Cu, under 3 GPa
functional: WC
DOS within ~0.2 eV of E_F: 0.295 states/eV per atom
average v_F: 10.94 10⁵ m/s

RbZn2Al2 (No. 139)
functional: DFT (PBEsol)
formation energy from the elements: 0.2 eV per atom

L10 FePd (P4/mmm), at 7.5 GPa
functional: DFT (PBEsol)
unit cell dimension a: 2.633 angstrom
c-axis length: 3.667 angstrom
density ρ: 10.60 g cm⁻³
mean NN distance: 2.613 angstrom
d_min(Pd–first shell): 2.613 angstrom
first-shell Pd bond distance (max.): 2.633 angstrom
observed: FePd (L1_0, P4/mmm) at ambient pressure: a = 2.73, c = 3.73 Å (small primitive tetragonal cell)

AlB5P6 (No. 38), under 6 GPa
functional: PBE+D3(BJ)
average volume per atom: 14 A^3/atom

ordered Ga0.5In1.5O3 (No. 146), using the ScIn3O6 cell parameters
functional: DFT (PBEsol)
mean NN distance: 2.083 angstrom
mean bond length between the Ga site and its 6 nearest neighbours: 2.061 angstrom

TaNb2N3 (Immm), at 4 GPa
functional: DFT (PBEsol)
DOS within ~0.2 eV of E_F: 0.453 states/eV per atom

La2Ni3Zn3Si3 (No. 189)
functional: DFT (PBE)
unit cell dimension a: 7.508 angstrom
c-axis length: 3.939 angstrom

Sr2ZrTiO6 (No. 127)
functional: rigid-ion Morse (force field)
average volume per atom: 13 A^3/atom